[rev-vdW-DF2] atomic I adsorbed on Ni/Si-terminated NiSi(111) precovered with 1.9 acac per nm², 1.54 nm² cell, acac: acetylacetonate (remark: this method missed its lab check on clean surfaces): E_ads (negative if bound) = -2.79 eV
[a collision-limit estimate on ωB97M(2)//PBE0-D3(BJ)] gas-phase reaction InCl2(Me-amd) → InCl2 + Me-amd, Me-amd: N,N'-dimethylacetamidinato (remark: not checked against measurements): upper bound on log10(k∞/s⁻¹) at 200 °C = -19.0, upper bound on log10(k∞/s⁻¹) at 300 °C = -12.2, upper bound on log10(k∞/s⁻¹) at 400 °C = -7.4
[GGA-PBEsol] alpha-cristobalite SiO2 (101) surface carrying 4.9 × 10¹⁴ single silanols/cm², band of the O-H stretch of OH bonded to Al (2 modes per cell) at the reacting site before the step Al-O-H* + Hf(NMe2)4 → Al-O-Hf(NMe2)3* + HNMe2 (earlier: AlMe3 monomer binds at O-H and loses Me as CH4, then H2O replaces the grafted group's Me with OH, releasing CH4 (twice)), 1.6 nm² cell (remark: such values missed their lab check in r2SCAN+rVV10): ω_harm (intensity-weighted mean) = 3784 cm^-1
[r2SCAN+rVV10] initially bare Si(111)-(2×2) adatom–rest-atom surface after adsorption of 3.9 HBr per nm², 1.53 nm² cell (remark: a rebuilt layer, which a real surface needn't reach; this method missed its lab check on level shifts): vacuum-level shift ΔE_vac from the unmodified surface, with the slab-interior potential as reference = 0.30 eV
[r2SCAN+rVV10] (100) slab in vacuum with 6 cation layers cleaved from bulk α-PbO2-type TiO2 (space group Pbcn), indexed on a 4.5 × 5.5 × 4.9 Å cell, with 1 HF taken up on each face per 27 Å² cell (remark: not checked against measurements): specific surface energy (mean of both faces, relative to the crystal and free HF at 0 K) = 0.47 J/m^2, binding energy per adsorbed HF relative to the pristine film (negative for favorable binding) = -2.101 eV
[a mean-field microkinetic model on r2SCAN+rVV10//rev-vdW-DF2 (worse than guessing on published processes)] thermal-mode ALD W on W(110) (precursor: W(CH3)6, co-reactant: O3), doses: 10 Pa for 2 s then 100 Pa for 10 s, with 5 s purges (remark: this model missed its lab check; the growth of metal is probably false, as such processes give oxides; the model has no sink for the precursor's carbon, so any that stays limits growth; no sign that the precursor is stable; saturation is unsure, as dense layers rebuild the surface): T_max of the ALD window (temperature scan from 50 to 400 °C) = 400 °C
[r2SCAN+rVV10] amorphous carbon-doped silicon oxide (SiCOH) with a methyl/Si molar ratio of unity (represented by Si22C22O33H66), reaction Si-CH3 + H2S → Si-SH + CH4 of one molecule with one Si-CH3 bond, at one 1.85 Å bond picked for a low transition state, with the attacked Si bonded to 2 O and 2 C, and the leaving C to 3 H and 1 Si at angles of 111°, 111° and 113° to the bond (remark: barely checked against measurements; the glass is a bond-switching model; probably about 0.2 eV too low, to judge by coupled cluster on molecules): relative TS energy ΔE_TS (w.r.t. the gas-phase reactant and guest-free glass) = 1.82 eV, E_TS − E(lowest state of the molecule beside the bond) = 2.18 eV
[HISS] (N2)_i in amorphous In–Ga–Zn–O (In:Ga:Zn = 2:1:2) (remark: a learned potential made the glass; not checked against measurements; a lower hop is often missed; one hop doesn't show how mobile it is): σ of the lowest single-hop migration energy E_m of N2 over void-adjacent sites (q = 0) = 0.73 eV